When MnRh₂ in C2/m is calculated with BEEF-vdW (remark: not the ground state), the calculated band gap is 0.00 eV. When Nb₂PdC in R3̄m is calculated with LAK, the calculated band gap is 0.00 eV. When Ag4SrSb2 in R-3m (on the lattice of Ag4SrAs2) is calculated with HISS, the calculated band gap is 0.00 eV. We ran HSE06 on RbRhTe₂ in R3̄m (at the lattice parameters of KRhTe₂) and found that its calculated band gap is 1.12 eV. Experimentally, MgSe (zincblende, F-43m) has a band gap of 4.0 eV. We ran optB88-vdW on MgSe in P42/mnm and found that its calculated band gap is 2.61 eV. When MgYPdRh in F-43m (on the lattice of MgYPdAu) is calculated with M06-SX, the calculated band gap is 0.00 eV. We ran r²SCAN on MgMn₂O₃ in C2/m and found that its calculated band gap is 2.06 eV. When MgZnSi₂Sb₂P₂ in C2 is calculated with HSE06, the calculated band gap is 1.08 eV. When InTaO₄ in Cmmm (+3% [010]/[100] shear strain) is calculated with HSE06, the calculated band gap is 4.16 eV. We ran HSE06 on Cd₂Zn₄Se₃Te₃ in P3m1 and found that its calculated band gap is 0.95 eV. We ran HSE12 on CsRbH4N2 in Pm (on the lattice of CsKH4N2) and found that its calculated band gap is 3.79 eV. We ran HSE06 on KRb₂Sc₃Te₆ in Cm and found that its calculated band gap is 1.70 eV.